Compound; Space group; Case; Method; Remark; Isotropic ⁵⁷Fe hyperfine coupling a [MHz]; Axial ⁵⁷Fe hyperfine coupling b (A∥ = a + 2b) [MHz]
wurtzite GaN; P63mc; Fe on Ga's site next to interstitial N, charge +2, spin 2, about C1 symmetry, nucleus: Fe with 5 N at 1.93 to 2.04 Å, part of the defect and with the most spin; r²SCAN on HSE06 geometries; "transition-metal guests' couplings missed their lab check; may be spin-contaminated; the orbital term is left out, and may be large"; -5.88; 2.56